1. KNaCu2S2 in Imm2: hybrid DFT (HSE06) density 3.456 g/cm³, mean distance to the nearest neighbour 2.551 Å, lattice constant a 3.954 Å, lattice constant b 17.82 Å, lattice constant c 6.910 Å, mean distance from K to its 12 nearest neighbours 3.212 Å
2. AgBSe2 in P-1, triclinic, 2D sheet, 2-layer: PET-MAD-S 1.6+D3(BJ) (machine-learned potential) cleavage energy 0.24 J/m²
3. Pt4SSe7 in P3m1, neutral Se vacancy (site 4 of 7), 36-atom cell: HSE06+D3(BJ) density of states within about 0.4 eV of the Fermi level 0.153 states/eV per atom
4. TiLaSb2 in P4/nmm, tetragonal, neutral Ti_La, 32-atom simulation cell, with respect to the elemental phases: r2SCAN+SOC (remark: doubtful: it includes the strain energy of another functional's geometry) defect formation energy 3.45 eV
5. Cs2Bi2O5 in P1: MACE-MPA-0 (machine-learned potential) (remark: doubtful: it relaxed to a cell whose proportions differ from the given one's by over 8%) energy of formation -1.37 eV per atom
6. (11-20) In3Au4Sb3 surface in P3m1, trigonal, 9.1 Å thin film: hybrid DFT (HSE06) (remark: doubtful: it includes the strain energy of another functional's geometry) surface energy 0.49 J/m²
7. SiO2 in Im-3m, cubic, B_Si, 1/8 substitution: DFT (r2SCAN) net spin moment of the cell 1 μB, largest spin moment on one atom 0.215 μB
8. Sn2Ir2Zn in P-3m1, trigonal: DFT (PBEsol) lowest optical phonon at the zone centre (negative if imaginary) 76.76 cm⁻¹
9. Al5Ga5CdO16 in Cm, monoclinic, neutral V_O (site 12 of 12), cell size N_atoms = 27: hybrid DFT (HSE06) calculated widest gap near the Fermi level 3.001 eV, calculated gap between filled and empty levels 3.001 eV
10. VHf3S8 in P2/m, monoclinic, Ta_Hf (site 1 of 3), 1/6 substitution: PBEsol+DMFT largest lasting moment of a d shell in the paramagnet 1.436 μB, largest instantaneous moment of a d shell 2.104 μB
11. CrCo3 in P63/mmc: LDA+SOC calculated band gap 0.00 eV
12. Nb3WMo8 in Immm: MACE-MPA-0 (machine-learned potential) lowest optical phonon at the zone centre (negative if imaginary) 134.3 cm⁻¹